Calculated properties

Within r²SCAN, N on O's site next to interstitial H in cubic Y2O3 (Ia-3) (charge 0, C1 symmetry, atom: the defect's H, with 1 N and 3 Y as neighbours) is found to have a largest eigenvalue of the on-site force-constant matrix (all other atoms held fixed) of 37.3 eV/Å², an on-site IFC (intermediate axis, other atoms fixed) of 2.91 eV/Å², a smallest eigenvalue of the on-site force-constant matrix with all other atoms held fixed of 1.78 eV/Å² and an E_ZP(H) − E_ZP(D) in the harmonic approximation of 84 meV.

Within r²SCAN, the Ni-Al pair (Ni_i–Al_Si) in c-elemental silicon (charge -1, Cs symmetry, atom: the defect's Al, with 4 Si and 1 Ni as neighbours) is found to have a largest eigenvalue of the on-site force-constant matrix (all other atoms held fixed) of 16.6 eV/Å², an on-site IFC (intermediate axis, other atoms fixed) of 10.5 eV/Å² and a smallest eigenvalue of the on-site force-constant matrix with all other atoms held fixed of 7.40 eV/Å².

Within r²SCAN, the H-S pair (H_i–S_Ge) in alpha-germanium (at the measured lattice, charge +1, C3v symmetry, atom: the defect's H, with 1 Ge as neighbours) (remark: the cell may be too small) is found to have a largest eigenvalue of the on-site force-constant matrix (all other atoms held fixed) of 16.6 eV/Å², an on-site IFC (intermediate axis, other atoms fixed) of 1.06 eV/Å², a smallest eigenvalue of the on-site force-constant matrix with all other atoms held fixed of 1.05 eV/Å² and an E_ZP(H) − E_ZP(D) in the harmonic approximation of 57 meV.

The O-C pair (O_i–C_i) in 4H-carborundum (4H polytype, charge -1, Cs symmetry, atom: the defect's C, with 1 C, 1 O and 2 Si as neighbours) was studied in r²SCAN, where its largest eigenvalue of the on-site force-constant matrix (all other atoms held fixed) equals 44.4 eV/Å², its on-site IFC (intermediate axis, other atoms fixed) equals 32.6 eV/Å² and its smallest eigenvalue of the on-site force-constant matrix with all other atoms held fixed equals 29.4 eV/Å².

Within r²SCAN, the vacancy-P pair (V_Si–P_Si) in hafnon (hafnium orthosilicate) (charge -3, C1 symmetry, atom: the defect's P, with 4 O as neighbours) (remark: the structure may be metastable in r2SCAN) is found to have a largest eigenvalue of the on-site force-constant matrix (all other atoms held fixed) of 76.7 eV/Å², an on-site IFC (intermediate axis, other atoms fixed) of 59.1 eV/Å² and a smallest eigenvalue of the on-site force-constant matrix with all other atoms held fixed of 56.9 eV/Å².

Within r²SCAN, the N-S pair (N_i–S_N) in wurtzite aluminium nitride (charge 0, Cs symmetry, atom: the defect's N, with 1 S and 3 Al as neighbours) is found to have a largest eigenvalue of the on-site force-constant matrix (all other atoms held fixed) of 34.5 eV/Å², an on-site IFC (intermediate axis, other atoms fixed) of 31.9 eV/Å² and a smallest eigenvalue of the on-site force-constant matrix with all other atoms held fixed of 9.93 eV/Å².

The vacancy-P pair (V_Ge–P_Ge) in hexagonal germanium oxide (charge -1, C1 symmetry, atom: the defect's P, with 4 O as neighbours) was studied in r²SCAN (remark: further local modes may be missing), where its largest eigenvalue of the on-site force-constant matrix (all other atoms held fixed) equals 87.2 eV/Å², its on-site IFC (intermediate axis, other atoms fixed) equals 49.5 eV/Å² and its smallest eigenvalue of the on-site force-constant matrix with all other atoms held fixed equals 45.0 eV/Å².

A substitutional O impurity at the As site (O_As) in zinc-blende aluminium arsenide (No. 216) (charge +1, C3v symmetry, atom: the defect's O, with 3 Al as neighbours) was studied in r²SCAN (remark: the structure may be metastable in r2SCAN), where its largest eigenvalue of the on-site force-constant matrix (all other atoms held fixed) equals 10.1 eV/Å², its on-site IFC (intermediate axis, other atoms fixed) equals 10.1 eV/Å² and its smallest eigenvalue of the on-site force-constant matrix with all other atoms held fixed equals 5.59 eV/Å².

Within r²SCAN, the vacancy-O pair (V_B–O_N) in h-boron nitride (at the measured lattice, charge -1, C2v symmetry, atom: the defect's O, with 2 B as neighbours) is found to have a largest eigenvalue of the on-site force-constant matrix (all other atoms held fixed) of 57.1 eV/Å², an on-site IFC (intermediate axis, other atoms fixed) of 28.0 eV/Å² and a smallest eigenvalue of the on-site force-constant matrix with all other atoms held fixed of 4.36 eV/Å².

Within r²SCAN, the S-B pair (S_N–B_Ga) in wurtzite gallium(III) nitride (No. 186) (charge +1, Cs symmetry, atom: the defect's B, with 3 N and 1 S as neighbours) is found to have a largest eigenvalue of the on-site force-constant matrix (all other atoms held fixed) of 20.0 eV/Å², an on-site IFC (intermediate axis, other atoms fixed) of 18.7 eV/Å² and a smallest eigenvalue of the on-site force-constant matrix with all other atoms held fixed of 13.5 eV/Å².

A substitutional P impurity at the S site (P_S) in zinc-blende ZnS (charge 0, D2d but nearly Td symmetry, atom: the defect's P, with 4 Zn as neighbours) was studied in r²SCAN (remark: a nearby empty level may soften the modes too much; the cell may be too small; may depend on the cell's size and k-points), where its largest eigenvalue of the on-site force-constant matrix (all other atoms held fixed) equals 9.75 eV/Å², its on-site IFC (intermediate axis, other atoms fixed) equals 7.46 eV/Å² and its smallest eigenvalue of the on-site force-constant matrix with all other atoms held fixed equals 7.44 eV/Å².

Within r²SCAN, the Mg-C pair (Mg_Hf–C_O) in HfO2 (hafnium dioxide) (No. 29) (charge +4, at a 4-fold site of O, C1 symmetry, atom: the defect's Mg, with 4 O, 1 C and 1 Hf as neighbours) is found to have a largest eigenvalue of the on-site force-constant matrix (all other atoms held fixed) of 23.1 eV/Å², an on-site IFC (intermediate axis, other atoms fixed) of 16.0 eV/Å² and a smallest eigenvalue of the on-site force-constant matrix with all other atoms held fixed of 3.21 eV/Å².

Within r²SCAN, the H-N pair (H_i–N_O) in rutile stannic oxide (No. 136) (charge 0, Cs symmetry, atom: the defect's N, with 1 H and 3 Sn as neighbours) is found to have a largest eigenvalue of the on-site force-constant matrix (all other atoms held fixed) of 44.7 eV/Å², an on-site IFC (intermediate axis, other atoms fixed) of 27.3 eV/Å² and a smallest eigenvalue of the on-site force-constant matrix with all other atoms held fixed of 18.7 eV/Å².

The O-B pair (O_C–B_C) in cubic diamond (carbon) (charge -2, C1 symmetry, atom: the defect's B, with 1 O and 3 C as neighbours) was studied in r²SCAN, where its largest eigenvalue of the on-site force-constant matrix (all other atoms held fixed) equals 42.6 eV/Å², its on-site IFC (intermediate axis, other atoms fixed) equals 38.9 eV/Å² and its smallest eigenvalue of the on-site force-constant matrix with all other atoms held fixed equals 36.9 eV/Å².

Within r²SCAN, O on F's site next to interstitial F in CaF2 (Fm-3m) (charge -1, C3v symmetry, atom: the defect's F, with 1 O, 4 Ca and 7 F as neighbours) is found to have a largest eigenvalue of the on-site force-constant matrix (all other atoms held fixed) of 5.97 eV/Å², an on-site IFC (intermediate axis, other atoms fixed) of 5.90 eV/Å² and a smallest eigenvalue of the on-site force-constant matrix with all other atoms held fixed of 5.81 eV/Å².

Within r²SCAN, the Sc-B pair (Sc_Mg–B_Mg) in MgO (magnesia) (No. 225) (charge 0, C1 symmetry, atom: the defect's B, with 2 O and 2 Mg as neighbours) is found to have a largest eigenvalue of the on-site force-constant matrix (all other atoms held fixed) of 22.6 eV/Å², an on-site IFC (intermediate axis, other atoms fixed) of 15.6 eV/Å² and a smallest eigenvalue of the on-site force-constant matrix with all other atoms held fixed of 10.1 eV/Å².

As on Ga's site next to C on As's site in zinc-blende GaAs (F-43m) (charge 0, C3v symmetry, atom: the defect's C, with 1 As and 3 Ga as neighbours) was studied in r²SCAN, where its largest eigenvalue of the on-site force-constant matrix (all other atoms held fixed) equals 11.4 eV/Å², its on-site IFC (intermediate axis, other atoms fixed) equals 11.4 eV/Å² and its smallest eigenvalue of the on-site force-constant matrix with all other atoms held fixed equals 8.04 eV/Å².

The vacancy-Cl pair (V_Zn–Cl_Te) in ZnTe (zinc telluride) (No. 216) (charge -1, C3v symmetry, atom: the defect's Cl, with 3 Zn as neighbours) was studied in r²SCAN, where its largest eigenvalue of the on-site force-constant matrix (all other atoms held fixed) equals 2.41 eV/Å², its on-site IFC (intermediate axis, other atoms fixed) equals 2.35 eV/Å² and its smallest eigenvalue of the on-site force-constant matrix with all other atoms held fixed equals 1.75 eV/Å².

Within r²SCAN, Be on In's site next to a vacancy of P in zinc-blende InP (F-43m) (charge 0, Cs symmetry, atom: the defect's Be, with 3 P as neighbours) is found to have a largest eigenvalue of the on-site force-constant matrix (all other atoms held fixed) of 8.81 eV/Å², an on-site IFC (intermediate axis, other atoms fixed) of 8.74 eV/Å² and a smallest eigenvalue of the on-site force-constant matrix with all other atoms held fixed of 3.34 eV/Å².

Li on Zn's site next to interstitial Li in wurtzite ZnO (P63mc) (charge 0, Cs symmetry, atom: the defect's Li with the longer distance to its nearest O, with 4 O, 1 Li and 3 Zn as neighbours) was studied in r²SCAN (remark: the structure may be metastable in r2SCAN), where its largest eigenvalue of the on-site force-constant matrix (all other atoms held fixed) equals 9.85 eV/Å², its on-site IFC (intermediate axis, other atoms fixed) equals 4.47 eV/Å² and its smallest eigenvalue of the on-site force-constant matrix with all other atoms held fixed equals 4.39 eV/Å².

The H-Cl pair (H_i–Cl_S) in tungstenite (tungsten disulphide) (No. 194) (2H polytype, at the measured lattice, charge -1, Cs symmetry, atom: the defect's H, with 2 W and 1 Cl as neighbours) was studied in r²SCAN, where its largest eigenvalue of the on-site force-constant matrix (all other atoms held fixed) equals 6.71 eV/Å², its on-site IFC (intermediate axis, other atoms fixed) equals 6.63 eV/Å², its smallest eigenvalue of the on-site force-constant matrix with all other atoms held fixed equals 2.72 eV/Å² and its E_ZP(H) − E_ZP(D) in the harmonic approximation equals 64 meV.